1. interstitial H near the interface of Al2O3 on Al0.25Ga0.75N(0001), 5.0 Å into the amorphous Al2O3 from interface 1, the Ga face, (0001), of Al0.25Ga0.75N against Al2O3, bonded to 1 O at charge +1, bonded to 2 Al at charge -1: HSE06 (remark: one site in one model) net spin magnetic moment in charge state +1 0.00 μB, shortest bond length of the H atom, to O, charge state +1 0.978 Å, IAO partial charge on H (charge state +1) 0.37 e